According to HSE12, orthorhombic CuS3ScSn (110) (Cmc2_1) (7.2 Å film) has a computed min. direct gap of 2.550 eV.

According to PBEsol, the (100) surface of α-YSF (P4/nmm) (3.7 Å film) has a computed min. direct gap of 3.329 eV.

At the rev-vdW-DF2 level, tetragonal Li2Se4SnSr (I-42m) shows a computed min. direct gap of 1.679 eV.

According to r2SCAN+rVV10, a two-dimensional (2D) nanosheet of rhombohedral ordered Hf0.75Ti0.25Se2 (R-3m) (2 layers) has a computed min. direct gap of 0.388 eV.

At the HSE06 level, matlockite-type BaClF (100) (4.4 Å film) shows a computed min. direct gap of 6.810 eV.

According to HSE06, orthorhombic BeHg2Te3 (100) (Cmc2_1) (6.5 Å film) has a computed min. direct gap of 2.056 eV.

At the HSE06@PBE level, a two-dimensional (2D) nanosheet of monoclinic ordered W0.5Mo0.5S0.5Se1.5 (Pm) (1 layer) shows a computed min. direct gap of 1.970 eV.

At the HSEsol level, tetragonal BInN2 (110) (I-42d) (6.3 Å film) shows a computed min. direct gap of 2.142 eV.

At the HSE06 level, tetragonal C2CuNa (110) (P4/mmm) (7.9 Å film) shows a computed min. direct gap of 2.589 eV.

At the HSE06 level, monoclinic ordered CdS0.2Te0.8 (010) (Cm) (6.8 Å film) shows a computed min. direct gap of 2.288 eV.

According to HSE06+D3, a sheet of PtS2 (R-3m) (2 layers) has a computed min. direct gap of 2.420 eV and a mh* (harmonic average over directions) of 0.973 m_0.

According to HISS, monoclinic Ba2SnTe3 (001) (C2/c) (13.6 Å film) has a computed min. direct gap of 2.331 eV.

At the HISS+SOC level, rhombohedral As2B4PSb (R3m) shows a computed min. direct gap of 2.686 eV and a mh* (harmonic average over directions) of 0.282 m_0.

According to sX-LDA, monoclinic InSb5Se4Te5 (Cm) has a computed min. direct gap of 0.599 eV.

According to N12-SX, monoclinic AlGa2P2Sb (Cm) has a computed min. direct gap of 1.641 eV.

At the PBEsol level, a (001)-oriented surface of orthorhombic InI2 (indium(II) iodide) (Pnna) (11.0 Å film) shows a computed min. direct gap of 1.738 eV.